Simulation summary

H interstitial in the interfacial region of HfO2 on In-terminated (001) InAs, 1.3 Å into the InAs from interface 1, the upper cation-terminated (001) face of InAs against HfO2, bonded to 1 O at charge +1, bonded to 1 O at charge -1 by HISS (remark: one site in one model; one charge is only metastable; the H stays a proton, with its electrons on the stack's own atoms; its depth differs with its charge; the same calculation in HSE06 missed its lab check) → +1/-1 CTL relative to the InAs VBM 1.18 eV, 0/-1 CTL relative to the InAs VBM -0.34 eV
V_As–H complex near the interface of Al2O3 with In-terminated InAs(001), 2.0 Å into the InAs from interface 1, the upper cation-terminated (001) face of InAs against Al2O3 by HSE (remark: one site in one model; one charge is only metastable; the passivant doesn't stay bonded at the defect; includes a wider rearrangement of the stack; its depth differs with its charge; this method missed its lab check) → +2/-2 CTL relative to the InAs VBM 0.45 eV, -1/-2 CTL relative to the InAs VBM -0.42 eV